DFT results

PBEsol predicts that Cd substituting for Al in WAl12 (Im-3) (1 in 24) has a density of states within about 0.4 eV of the Fermi energy of 0.384 states/eV per atom.

r2SCAN+SOC gives CaAg2Ga2 (I4/mmm) a density of states within about 0.4 eV of the Fermi energy of 0.465 states/eV per atom.

HSE06 predicts that a neutral V_Au center in AuCu₃ (#47) (32-atom cell) has a density of states within about 0.4 eV of the Fermi energy of 0.237 states/eV per atom.

optB88-vdW predicts that a neutral V_Bi center in AuBi₂Sb (#166) (28-atom cell) has a density of states within about 0.4 eV of the Fermi energy of 0.484 states/eV per atom.

HSEsol gives a neutral V_Hf center (8-fold site) in Hf₂NiSi₂ (#12) (30-atom cell) (remark: doubtful: the average over energy may be far from the value at the Fermi level itself, and can even change the other way) a density of states within about 0.4 eV of the Fermi energy of 0.342 states/eV per atom.

r2SCAN+SOC predicts that a neutral V_Si center (10-fold site) in CoNi₃Ge₂Si₂ (#38) (32-atom cell) has a density of states within about 0.4 eV of the Fermi energy of 0.438 states/eV per atom.

r2SCAN gives PtCu5 (Cm) a density of states within about 0.4 eV of the Fermi energy of 0.361 states/eV per atom.

PBEsol predicts that a neutral V_Al center (next to 2 Ag and 10 Al) in Ag₂CuAl₄ (#44) (35-atom cell) has a density of states within about 0.4 eV of the Fermi energy of 0.329 states/eV per atom.

HSE06 gives a Co_Ni center (next to 8 Ni and 4 Pt) in PtNi₂ (#12) (1 in 24) a density of states within about 0.4 eV of the Fermi energy of 0.319 states/eV per atom, a near-E_F spin polarization of -34.35 %, a total magnetic moment per cell of 29.93 μ_B and a largest on-site spin moment of 2.246 μ_B.

HSE06 predicts that Na₂NbF₆ (#136) has a density of states within about 0.4 eV of the Fermi energy of 0.315 states/eV per atom.

WC gives Sr₃CaAl₈ (#156) a density of states within about 0.4 eV of the Fermi energy of 0.496 states/eV per atom.

BEEF-vdW gives Cu3SbS4 (Pmn21) a density of states within about 0.4 eV of the Fermi energy of 0.262 states/eV per atom.

AM05 gives a neutral Oᵢ center in RuCuZn₂ (#12) (36-atom cell) a density of states within about 0.4 eV of the Fermi energy of 0.555 states/eV per atom.

LAK gives Zr₃Nb₂TaGe₄ (#10) a density of states within about 0.4 eV of the Fermi energy of 0.337 states/eV per atom.

r2SCAN predicts that a neutral V_N center (next to 1 Ti and 5 Zr) in Zr₃TiN₄ (#65) (32-atom cell) has a density of states within about 0.4 eV of the Fermi energy of 0.368 states/eV per atom.

r2SCAN+SOC predicts that GeSi11C2 (Cm) has a density of states within about 0.4 eV of the Fermi energy of 0.043 states/eV per atom.

PBEsol gives a Ca_La center in NaLaFeWO₆ (#4) (1 in 4) a density of states within about 0.4 eV of the Fermi energy of 0.249 states/eV per atom, a near-E_F spin polarization of -99.07 %, a total magnetic moment per cell of 17 μ_B and a largest on-site spin moment of 3.586 μ_B.

PBEsol predicts that BaRhIrSn₂ (#22) (remark: doubtful: it relaxed to a cell whose proportions differ from the given one's by over 8%) has a density of states within about 0.4 eV of the Fermi energy of 0.481 states/eV per atom.

LDA (VWN) gives D03 Fe₃Ga a density of states within about 0.4 eV of the Fermi energy of 1.082 states/eV per atom, a near-E_F spin polarization of -15.67 % and a largest on-site spin moment of 2.347 μ_B. Measurements on Fe3Ga (Fm-3m) find an ordered moment of 2.18 μB (for Fe, 298 K, site D).

r2SCAN+SOC predicts that Pd₉Al₂Bi (#123) has a density of states within about 0.4 eV of the Fermi energy of 0.548 states/eV per atom.

HSE06 gives Cu substituting for Ag (4-fold site) in CaAg5F8 (I-4) (1 in 10) (remark: doubtful: the cells may be in different spin or electronic states, so their differences needn't come from the stated change) a density of states within about 0.4 eV of the Fermi energy of 0.000 states/eV per atom.

OFR2 predicts that a Cd_Ga center in MgPd₂Ga (#123) (1 in 8) has a density of states within about 0.4 eV of the Fermi energy of 0.392 states/eV per atom.

MS-PBEl gives RhSi₂ (#12) a density of states within about 0.4 eV of the Fermi energy of 0.261 states/eV per atom.

r2SCAN gives a Be_Cr center in Cr₂GaC MAX phase (1 in 16) (remark: doubtful) a density of states within about 0.4 eV of the Fermi energy of 0.546 states/eV per atom, a near-E_F spin polarization of 18.31 %, a total magnetic moment per cell of 10.53 μ_B and a largest on-site spin moment of 1.984 μ_B.

r2SCAN gives a neutral V_Cs center in CsFeF₃ (#221) (35-atom cell) (remark: doubtful: the cells may differ in a second way, such as a distortion that only some of them made, so their differences needn't come from the stated change) a density of states within about 0.4 eV of the Fermi energy of 0.285 states/eV per atom.

r2SCAN+SOC predicts that a neutral Sr interstitial in Ba5Sr4 (I4/mmm) (27-atom cell) has a density of states within about 0.4 eV of the Fermi energy of 1.399 states/eV per atom.

r2SCAN+rVV10 gives a neutral v_Ga center in VFeCoGa (#216) (32-atom cell) (remark: doubtful) a density of states within about 0.4 eV of the Fermi energy of 0.555 states/eV per atom, a near-E_F spin polarization of 11.28 %, a total magnetic moment per cell of 10.86 μ_B and a largest on-site spin moment of 2.336 μ_B.

r2SCAN+SOC gives an I_Te center in 1T-PdTe₂ (16.7% I) a density of states within about 0.4 eV of the Fermi energy of 0.530 states/eV per atom.

rev-vdW-DF2 predicts that a neutral V_Rh center (next to 10 Mg) in Mg₉LaRh₃ (#2) (26-atom cell) has a density of states within about 0.4 eV of the Fermi energy of 0.615 states/eV per atom.

MVS gives a neutral V_Sc center in ScNiAl (#157) (27-atom cell) a density of states within about 0.4 eV of the Fermi energy of 0.636 states/eV per atom.

r2SCAN gives a Ce_Ta center in AlB2-type TaB₂ (#191) (25% Ce) a density of states within about 0.4 eV of the Fermi energy of 0.381 states/eV per atom.

vdW-DF3-opt2 predicts that Ba₂Au₃Cu (#69) has a density of states within about 0.4 eV of the Fermi energy of 0.397 states/eV per atom.